{"formula": "InAl3O6", "sg": "Cm", "xc": "PBEsol+D3", "remark": "doubtful: it includes the strain energy of another functional's geometry", "formation energy referenced to the C2/m phases of In2O3 and Al2O3 [meV atom⁻¹]": 39.83}